First-principles data

clean W(110), reaction HfCp(OMe)3 → C8H13HfO3* + H* (by C-H scission; HfCp(OMe)3 = (cyclopentadienyl)trimethoxohafnium) at a full inhibitor layer of bis(dimethylamino)dimethylsilane (bound by SiMe2(NMe2)2 → SiC4H12N* + C2H6N*; 1.3 per nm²), less one molecule per cell,, 1.48 nm² cell
functional: r2SCAN+rVV10
r‡(C–H) for the reacting atoms: 1.52 Å
r‡(H–W) for the reacting atoms: 3.21 Å
r‡(C–W) for the reacting atoms: 2.54 Å

clean Ru(0001), reaction HfCp(NMe2)3 → C11H22HfN3* + H* (by C-H scission; HfCp(NMe2)3 = (cyclopentadienyl)tris(dimethylamido)hafnium) at a full inhibitor layer of methanesulfonic acid (bound by MeSO3H → CH3SO3* + ½ H2; 5.7 per nm²), 1.57 nm² cell
functional: r2SCAN+rVV10
remark: an inhibitor lifts off the surface, over an unknown barrier; includes a rearrangement of the surface; the inhibitors move aside, over an unknown barrier
r‡(C–H) for the reacting atoms: 1.40 Å
r‡(H–Ru) for the reacting atoms: 1.95 Å
r‡(C–Ru) for the reacting atoms: 3.24 Å

bare Cu(111), reaction HfCp(NMe2)3 → C11H22HfN3* + H* (by C-H scission; HfCp(NMe2)3 = (cyclopentadienyl)tris(dimethylamido)hafnium) at a full inhibitor layer of 1,3-dimethylimidazol-2-ylidene (bound by IMe → C5H7N2* + ½ H2; 3.4 per nm²), less one molecule per cell,, 1.48 nm² cell
functional: r2SCAN+rVV10
remark: an unconfirmed saddle; the inhibitors move aside, over an unknown barrier
r‡(C–H) for the reacting atoms: 2.09 Å
r‡(H–Cu) for the reacting atoms: 3.15 Å
r‡(C–Cu) for the reacting atoms: 4.09 Å